Q: What does LDA give for a two-dimensional crystal of 2H-tantalum disulphide (5 layers)?
A: The electronic density of states near the Fermi level (within about 0.2 eV) is 0.758 states/eV per atom.

Task: estimate the PBE result for C54 titanium disilicide (001) (4.3 Å film).
Answer: electronic density of states near the Fermi level (within about 0.2 eV) 0.791 states/eV per atom

Task: estimate the LDA (VWN) result for a two-dimensional crystal of ZrSeTe (P3m1) (2 layers).
Answer: electronic density of states near the Fermi level (within about 0.2 eV) 0.264 states/eV per atom

Q: What does PW91 give for rocksalt scandium monophosphide (001) (Fm3̄m) (15.8 Å film)?
A: The electronic density of states near the Fermi level (within about 0.2 eV) is 0.126 states/eV per atom.

Q: What does PBE give for RhRu₂ (P3̄m1)?
A: The electronic density of states near the Fermi level (within about 0.2 eV) is 1.061 states/eV per atom and the average Fermi velocity is 5.181 10⁵ m/s.

Q: What does PBEsol give for the (112̄0) surface of TaP (tantalum monophosphide) (P6̄m2) (6.6 Å film) (remark: doubtful)?
A: The electronic density of states near the Fermi level (within about 0.2 eV) is 0.355 states/eV per atom.

Task: estimate the PBE result for a (0001)-oriented film of Ag (metallic silver) (about 7 Å thick, with Cu for the outermost Ag) (remark: doubtful).
Answer: electronic density of states near the Fermi level (within about 0.2 eV) 0.365 states/eV per atom

Q: What does LDA give for Zr₂Ag (001) (I4/mmm) (18.2 Å film)?
A: The electronic density of states near the Fermi level (within about 0.2 eV) is 1.121 states/eV per atom.

Task: estimate the PBEsol result for the (001) surface of Fe (elemental iron) (Im3̄m) (13.8 Å film).
Answer: electronic density of states near the Fermi level (within about 0.2 eV) 1.222 states/eV per atom, spin polarization near the Fermi level 2.02 % and largest atomic spin magnetic moment 2.936 μB

Task: estimate the r2SCAN result for the (110) surface of LaPt2Si2 (P4/nmm) (4.3 Å film).
Answer: electronic density of states near the Fermi level (within about 0.2 eV) 0.639 states/eV per atom

Q: What does rSCAN give for the (111) surface of Al (Fm-3m) (9.2 Å film)?
A: The electronic density of states near the Fermi level (within about 0.2 eV) is 0.435 states/eV per atom.

Task: estimate the PBEsol result for CoPtSi₂ (Pmc2₁).
Answer: electronic density of states near the Fermi level (within about 0.2 eV) 0.227 states/eV per atom